| crystal | symmetry | case | theory | remark | result |
|---|---|---|---|---|---|
| intermetallic Nb<sub>5</sub>Fe | Cmmm, #65 | (1 0 0) slab, film 4.5 angstroms in thickness | r²SCAN | - | density of states within about 0.2 eV of the Fermi level 1.196 states/eV per atom; spin polarisation near the Fermi level 4.17 %; largest spin moment on one atom 1.541 μB |
| intermetallic Ir<sub>3</sub>Zn | I4/mmm, #139 | - | GGA-PBEsol | - | density of states within about 0.2 eV of the Fermi level 0.548 states/eV per atom; mean Fermi velocity 4.709 10⁵ m/s; shear modulus (Hill average) 139.6 GPa; Young's modulus (Hill average) 364.0 GPa; elastic constant C11 442.0 GPa; elastic constant C12 247.1 GPa |
| intermetallic Hf<sub>3</sub>Pd<sub>5</sub> | P4/mmm, #123 | (1 1 0) slab, film 9.6 angstroms in thickness | r²SCAN | - | density of states within about 0.2 eV of the Fermi level 0.589 states/eV per atom |
| intermetallic TiCoAgAl | P4mm, #99 | - | r²SCAN | - | density of states within about 0.2 eV of the Fermi level 0.868 states/eV per atom; mean Fermi velocity 2.501 10⁵ m/s |
| palladium zinc boride (Pd<sub>6</sub>Zn<sub>2</sub>B) | Fm-3m, #225 | (1 1 1) slab, film 9.1 angstroms in thickness | BEEF-vdW | doubtful | density of states within about 0.2 eV of the Fermi level 0.249 states/eV per atom |
| niobium silver tin carbide (Nb<sub>4</sub>AgSnC<sub>2</sub>) | P-6m2, #187 | (11-20) slab, film 6.3 angstroms in thickness | r²SCAN | - | density of states within about 0.2 eV of the Fermi level 0.609 states/eV per atom |
| intermetallic Ir<sub>4</sub>CuAl<sub>5</sub> | P4/mmm, #123 | (1 1 0) slab, film 6.3 angstroms in thickness | SOGGA | - | density of states within about 0.2 eV of the Fermi level 0.506 states/eV per atom |
| intermetallic Sr<sub>2</sub>Cu | I4/mcm, #140 | (1 0 1) slab, film 10.3 angstroms in thickness | HSE | - | density of states within about 0.2 eV of the Fermi level 0.712 states/eV per atom |
| InAlPSb | P21/m | (001) surface, 9.7 Å film | r2SCAN+SOC | - | density of states within about 0.2 eV of the Fermi level 0.387 states/eV per atom |
| MgSc2Au4In | R-3m | (11-20) surface, 4.7 Å film | r2SCAN+SOC | - | density of states within about 0.2 eV of the Fermi level 0.569 states/eV per atom |
| BaZn2Si2 | I4/mmm | (100) surface, 8.9 Å film | r²SCAN | - | density of states within about 0.2 eV of the Fermi level 0.198 states/eV per atom |
| hafnium titanium molybdenum nitride (HfTi<sub>4</sub>MoN<sub>6</sub>) | C2/m, #12 | (1 0 0) slab, film 13.6 angstroms in thickness | r2SCAN+D3(BJ)-ATM | - | density of states within about 0.2 eV of the Fermi level 0.354 states/eV per atom |
| hexagonal close-packed elemental tin | - | (0001) slab, film 10.7 angstroms in thickness | MS0 | - | density of states within about 0.2 eV of the Fermi level 0.597 states/eV per atom |
| intermetallic Ta<sub>3</sub>W<sub>2</sub>Mo<sub>2</sub> | P-1, #2 | - | TM | - | density of states within about 0.2 eV of the Fermi level 0.611 states/eV per atom |
| palladium gallium oxide (PdGaO<sub>2</sub>) | R-3m, #166 | (11-20) slab, film 13.2 angstroms in thickness | HSE | - | density of states within about 0.2 eV of the Fermi level 0.064 states/eV per atom |
| YSc8 | I4/mmm | (110) surface, 6.9 Å film | GGA-PBEsol | - | density of states within about 0.2 eV of the Fermi level 2.756 states/eV per atom |